First-principles data

Crystal  Space group  System  Method  Remark  Result
HCl on 1L h-BN, free-standing  -  coverage 0.74 × 10¹⁴ cm⁻², molecular state  RPA@PBEsol//r2SCAN+rVV10  not checked against measurements  adsorption energy, negative when adsorption is favourable -0.11 eV
a Ge dangling bond (backed by three Ge) near the interface of SiO2 on Ge(001)  -  0.7 Å into the Ge from interface 1, total charge 0, reaction: Ge• + H2 → Ge-H + H  r2SCAN+rVV10  one path at one site in one model; not checked against measurements  EIS − E(DB⁰) − E(H₂, gas) -0.15 eV; transition-state energy, ETS, with the bare neutral dangling bond and H₂ in the gas phase as the energy zero 1.39 eV; relative energy of the final state (zero: separated neutral dangling bond and H₂ gas molecule) 1.34 eV; energy of the separated products relative to the separated reactants 1.51 eV
InGaZnO₄ in the amorphous state  -  O atom (bonded to 2 Ga and 2 Zn; 3.90 Å from the defect) at an O vacancy holding one H (charge -1; as H on metal; the missing O was bonded to 2 Ga and 1 Zn; nearest metals Zn at 1.6 Å, Ga at 1.8 Å, Ga at 1.9 Å, Zn at 3.2 Å and In at 3.3 Å)  DFT (r2SCAN)  not checked against measurements; a learned potential made the glass; it may ionize in a larger cell; metals trap two of the electrons, and in HSE06 such forms are almost never as stable as charge +1; without the cell's charged background, about 0.2 eV higher per unit of positive charge; with the core hole its sign may differ  O 1s binding energy shift in the initial-state approximation, relative to the O mean in the pristine film -0.15 eV; initial-state O 1s core-level binding energy shift relative to the same atom in the defect-free structure 0.14 eV
amorphous multicomponent oxide with In, Ga and Zn cations in a mole ratio of 1:4:1  -  Ga atom (bonded to 5 O at 1.89 to 2.00 Å), defect-free, melt-quenched sample 2  r2SCAN with semicore states  such values missed their lab check; a learned potential made the glass  ⁷¹Ga quadrupole coupling C_Q (eQV_zz/h) 12.9 MHz
gaseous SiCl2(NCMe)  -  name: (acetonitrile)dichlorosilicon  binary-encounter-Bethe (BEB) theory on Hartree-Fock orbitals with an ωB97M-V threshold  not checked against measurements  total EI cross section (70 eV) 15.8 Å²; total EI cross section (100 eV) 15.1 Å²; total EI cross section (200 eV) 11.7 Å²; total EI cross section (500 eV) 6.71 Å²; total EI cross section (1000 eV) 4.03 Å²
Sn₂Al₂Ba₃  Immm  r2SCAN-relaxed structure, a < b < c  HSE06 + Boltzmann transport with a constant mean free path  not checked against measurements  transverse orbital magnetoresistance Δρ/ρ at Bλ = 100 T nm (averaged over three axes) 0.92 %; transverse orbital magnetoresistance Δρ/ρ at Bλ = 1000 T nm (averaged over three axes) 45 %; relative resistivity change from orbital motion in a longitudinal magnetic field, averaged over three axes at Bℓ = 100 T nm 0.26 %; relative resistivity change from orbital motion in a longitudinal magnetic field, averaged over three axes at Bℓ = 1000 T nm 7.7 %
clean NiAl(110) surface  -  Cl atom (in Cl3Ge; bonded to Ge) of reacted GeCl4 (split into Cl3Ge (on Al and Ni) and Cl (on Al and Ni)), at a coverage of 1.08/nm²  PBEsol ΔSCF on r2SCAN+rVV10 geometries  its lab check passed, but had no case like this; other products may be lower  Cl 2p3/2 core-level binding energy relative to EF (calibrated against one experimental peak) 198.67 eV
free-standing TiO₂(001) (α-PbO₂-type parent phase, Pbcn, No. 60, thickness of 7 cation layers)  -  Miller indices referred to a 4.5 × 5.5 × 4.9 Å cell, clean surface  r2SCAN+rVV10  not checked against measurements; these methods wrongly put other TiO2 phases below rutile  total energy minus that of the bulk rutile (P42/mnm) phase 320.1 meV per cation; E_rel of the parent bulk (ref. bulk rutile, P42/mnm) -26.6 meV per cation
Si atom adsorbed on Mo(110) at a Si precoverage of 16.9 nm⁻²  -  supercell area of 1.12 nm²  rev-vdW-DF2  -  q_Bader(ads) 0.27 e; Δφ on adsorption 0.03 eV; ω_max of the adsorbate (harmonic) 284 cm⁻¹
H2O adsorbed on Ni(111)  -  -  r2SCAN+rVV10//rev-vdW-DF2  the same calculation in rev-vdW-DF2 missed its lab check  surface binding energy of the adsorbate, Eb (negative if bound) -0.59 eV
fluorinated monoclinic HfO₂(1̄11) surface at a F coverage of 18.3 nm⁻²  -  reaction Hf* + 4 F* + CH4(g) → Hf vacancy + HfF3(CH3)(g) + HF(g) at a top Hf atom (originally bonded to already come out onto the surface, 6.3 Å from its site, and has 6 F), with surface reconstruction, 1.31 nm² surface cell  HSE06-D3(BJ)//r2SCAN+rVV10  r2SCAN+rVV10 missed its lab check on which materials etch; the surface has many rebuilt forms, and lower ones may exist; the surface is metastable, as it has a lower form  overall ΔE per removed atom 4.79 eV
OH-terminated SiO₂(101) (α-cristobalite, single silanols, 4.9 OH nm⁻²)  -  etch step (*O)3SiH + HF(g) → (*O)2SiHF + *OH (HF breaking the Si-O back bond), cell area 1.63 nm²  transition-state theory on HSE06-D3(BJ)//r2SCAN+rVV10  r2SCAN+rVV10 missed its lab check on barriers  log10 of the reaction rate per free site in s⁻¹ from the gas phase at 1 Torr and 250 °C -6.0; log10 of the reaction rate per free site in s⁻¹ from the gas phase at 1 Torr and 600 °C -2.5; log10 of the elementary-step rate constant in s⁻¹ from the adsorbed state at T = 25 °C -12.6; log10 of the elementary-step rate constant in s⁻¹ from the adsorbed state at T = 250 °C -1.9; log10 of the elementary-step rate constant in s⁻¹ from the adsorbed state at T = 600 °C 3.7
gas-phase reaction B(OtBu)3 + HF → BF(OtBu)2 + tBuOH  -  -  ωB97M-V//PBE0-D3(BJ)  not checked against measurements  enthalpy of reaction at 298 K -18.2 kJ mol⁻¹; Gibbs free energy of reaction at 298 K and 1 bar -35 kJ mol⁻¹; Gibbs free energy of reaction at 500 K and 1 bar -48 kJ mol⁻¹; Gibbs free energy of reaction at 700 K and 1 bar -61 kJ mol⁻¹
gaseous Fe(acac)2⁻  -  quartet, anion of: bis(acetylacetonato)iron  ωB97X-D3(BJ)  -  net atomic charge of iron in the Hirshfeld scheme 0.38 e; least positive Hirshfeld charge on one acetylacetonato ligand -0.93 e; most positive Hirshfeld charge on one acetylacetonato ligand -0.45 e; Hirshfeld atomic spin population of iron 3.52; lowest Hirshfeld spin population on one acetylacetonato ligand -0.61; highest Hirshfeld spin population on one acetylacetonato ligand 0.09
gaseous C2H3Cl  -  name: chloroethylene  PBE0-D3(BJ)//ωB97X-D3(BJ)  -  vertical IP 9.94 eV; adiabatic ionisation energy 9.68 eV
Cl substituting for Si at the (011) twin boundary in C54 TiSi2  -  0.88 solute atoms per nm², with a the shortest axis and c the longest  DFT (r2SCAN)  -  min. Cl-Ti interatomic distance, d_min 2.49 Å; min. Cl-Si interatomic distance, d_min 2.84 Å; q_Bader(Cl solute) -0.82 e; segregation-induced normal expansion of the grain boundary, relative to the undecorated boundary 0.02 Å
bare W(110)  -  surface W atom (bonded to 10 W, and to O of the adsorbate; 0.1 Å above the adsorbate-free surface's top heavy atom; one of 2 alike) beside intact adsorbed acetylacetone (enol), coverage 0.88 per nm²  r2SCAN ΔSCF on r2SCAN+rVV10 geometries  its lab check passed, but had no case like this  W 4f7/2 core-level binding energy relative to EF (calibrated against one experimental peak) 31.41 eV; EB(W 4f7/2) − EB(substrate W 4f7/2) 0.02 eV; W 4f7/2 initial-state shift vs. the substrate line 0.19 eV; relaxation contribution to the W 4f7/2 chemical shift with respect to the substrate peak -0.17 eV
AlH2(CH3CH(CH3)O) adsorbed on Al-terminated γ-TiAl(110)  -  -  optB88-vdW//rev-vdW-DF2  the same calculation in rev-vdW-DF2 missed its lab check on binding energies; some starts fell apart, so it may be short-lived  Gibbs adsorption energy within the harmonic approximation at 200 °C and 10 Pa -0.96 eV; Gibbs adsorption energy within the harmonic approximation at 300 °C and 10 Pa -0.67 eV; Gibbs adsorption energy within the harmonic approximation at 400 °C and 10 Pa -0.39 eV
normal O site near the interface of an amorphous SiO₂ film on amorphous InGaZnO₄ (model 2)  -  3.2 Å into the amorphous InGaZnO4 from interface 1, total charge +1, reaction: O-H → H on another O, sought towards the channel's middle  HSE06 + transition-state theory with a kT/h prefactor  one path at one site in one model; not checked against measurements  lg(kf/s⁻¹), ZPE-corrected, at 125 °C 9.7; lg(kf/s⁻¹), ZPE-corrected, at 400 °C 11.2; log10(k_rev/s⁻¹) with zero-point energy correction at 125 °C 1.1; log10(k_rev/s⁻¹) with zero-point energy correction at 400 °C 6.2
MgO  Fm3̄m  stretched along [110], otherwise unconstrained  DFT-PBEsol  past the first instability in r2SCAN  tensile Cauchy stress σ at a strain of 17.5% 29.8 GPa; tensile Cauchy stress σ at a strain of 20% 31.1 GPa; tensile Cauchy stress σ at a strain of 22.5% 32.0 GPa; tensile Cauchy stress σ at a strain of 25% 32.5 GPa; tensile Cauchy stress σ at a strain of 27.5% 32.6 GPa; tensile Cauchy stress σ at a strain of 30% 32.4 GPa
gas-phase dissociative ionization e⁻ + SiMe(NHMe) → SiMe + NHMe⁺ (rearranged) + 2 e⁻  -  -  ωB97M-V//ωB97X-D3(BJ)  not checked against measurements  thermochemical threshold at 0 K 10.29 eV
O vacancy in the vicinity of the a-In₂O₃/a-HfO₂ interface  -  5.4 Å into the amorphous HfO2 from interface 1, total charge +1, reaction: H in the O vacancy → the vacancy + H on a nearby anion  HISS  one path at one site in one model; an end point may not be fully relaxed; the products have a lower arrangement; not checked against measurements  activation energy of the reverse reaction 0.50 eV; reaction energy ΔEr (EFS − EIS) 2.03 eV
non-crystalline In-Zn oxide of metal composition In:Zn = 5:1  -  O atom (bonded to 3 In and 1 Zn at 1.95 to 2.47 Å), defect-free, melt-quenched sample 1  r2SCAN with semicore states  such values missed their lab check; a learned potential made the glass  C_Q (e²qQ/h) of ¹⁷O -3.11 MHz
one Pt atom on free-standing monolayer 1H-MoSe2 with two Se vacancies, one in each face and as close as they can be  -  -  HSE06+rVV10 on r2SCAN+rVV10 geometries  not checked against measurements; the top is a crossing of two electronic states; leaving the opening costs more  penetration barrier through the sheet from the landing site 1.29 eV
gas-phase MoO₂Br₂ fragmenting into MoO₂Br and atomic bromine  -  -  ωB97M-V//ωB97X-D3(BJ)  not checked against measurements  bond dissociation energy at 0 K 3.39 eV
amorphous multicomponent oxide with In, Ga and Zn cations in a mole ratio of 1:3:2  -  O atom (bonded to 1 In, 1 Ga and 1 Zn; 2.63 Å from the defect) at an O vacancy holding one H (charge -1; as H on metal; the missing O was bonded to 1 In, 1 Ga and 2 Zn; nearest metals Zn at 1.4 Å, Ga at 1.6 Å, Zn at 2.3 Å, In at 2.4 Å and Ga at 3.4 Å)  DFT (r2SCAN)  such values missed their lab check; a learned potential made the glass; it may ionize in a larger cell; metals trap two of the electrons, and in HSE06 such forms are almost never as stable as charge +1  C_Q (e²qQ/h) of ¹⁷O 5.58 MHz; electric-field-gradient (EFG) asymmetry η 0.72
Hf₂Si₂O₅N₂ in the amorphous state  -  reaction Si-O + HF → Si-F + H-O of one molecule with one Si-O bond, single site chosen for a low-energy transition state: bond length 1.62 Å, Si under attack with 3 O and 1 N neighbors, departing O with 2 Si neighbors and a bond angle of 132°  rev-vdW-DF2 on r2SCAN+rVV10 geometries  the same calculation in r2SCAN+rVV10 missed its lab check on reaction energies; a learned potential made the glass; other bonds change too; the search is unsure in glasses with a metal; the molecule splits at another bond first; the attacked bond doesn't fully break  reaction energy ΔE referenced to the isolated molecule and the bare glass, negative if favorable -0.65 eV
Si(100)-(2×1), with one H on each dimer atom  -  etch step (*O)(*Si)(*SiH)SiH + H2O2(g) → (*O)(*Si)SiH(OH) + *SiH(OH) (H2O2 breaking the Si-Si dimer bond; O inserted in one of its back bonds), 1.18 nm² cell  RPBE//r2SCAN+rVV10  not checked against measurements  reaction energy referenced to the separated reactants -4.72 eV
4H-SiC  P63mc  Mg on Si's site, 4H polytype, charge -2, on the Si site with 4 C at 1.88 to 1.89 Å  DFT (r2SCAN)  such values missed their lab check  carbon 1s initial-state chemical shift in binding energy, referenced to the perfect lattice and averaged over the 3 atoms in the lower-valued of 2 distinct sets lying 2.1 Å from the centre of the defect -2.02 eV; initial-state chemical shift of the carbon 1s binding energy, referenced to the perfect lattice, for the atom with the higher value of 2 distinct kinds lying 2.1 Å from the centre of the defect -1.92 eV
F-doped amorphous In-Zn-O (one F_O, In:Zn = 1:5)  -  averaged over sites  HISS  a learned potential made the glass; not checked against measurements; some of its traps are shallow in r2SCAN, and may ionise in a larger cell  (+1/-1) thermodynamic transition level below the conduction band edge -0.68 eV
SiHOCH(CH₂N(CH₃)₂)(CH₃) adsorbed on the Si-terminated (111) surface of NiSi₂  -  -  rev-vdW-DF2  -  shortest adsorbate-to-substrate N–Si bond distance 2.18 Å; shortest adsorbate-to-substrate Si–Ni bond distance 2.32 Å; nearest-neighbour distance from adsorbate Si to surface Si 2.33 Å; max. C-C bond length (adsorbate) 1.54 Å; max. C-N bond length (adsorbate) 1.50 Å; C–O bond length in the adsorbate 1.43 Å
H₃O⁺-mediated hydrolytic rupture of the Zr–N bond of the oxidized zirconium nitride surface model Zr(OH)₃-NHZr(OH)₃ in aqueous acid  -  extra explicit H2O: 3, etchant: 1 mol/L, reaction type: hydrolysis  ωB97M-V/SMD//B3LYP-D4  this method missed its lab check; the change with temperature is unreliable; rough, as its top isn't a saddle; the metal has fewer neighbors than in many solids, so may react far more easily than its film; the metal may hold too few waters; ωB97M-V's barriers on metals are below measured ones; forms with a further bridge, which can be much lower, were left out  activation free energy at 80 °C (largest rise from the reactants or any earlier minimum) 54.6 kJ mol⁻¹; log10 of the Eyring rate constant per bond (s⁻¹) at 80 °C and 1 M etchant 4.8; activation free energy at 160 °C (largest rise from the reactants or any earlier minimum) 54.7 kJ mol⁻¹; log10 of the Eyring rate constant per bond (s⁻¹) at 160 °C and 1 M etchant 6.4